According to HSE06 ΔSCF on r²SCAN+rVV10 geometries, an N atom (in C12H29N3Ta; bonded to 2 C and Ta; N-C 1.47 to 1.48 Å, N-Ta 2.03 Å) of the adsorbed product of the step O-H* + Ta(NtBu)(NEt2)3 → O-Ta(NtBu)(NEt2)2* + HNEt2 on monoclinic ZrO2(-111) hydroxylated to 4.5 bridged OH groups/nm² (coverage 0.75 per nm²) (remark: not checked against measurements; the product may have lower forms) has a core-level N 1s binding-energy shift (relative to N bonded to 2 C and Ta in gaseous Ta(NtBu)(NEt2)3) of -0.18 eV.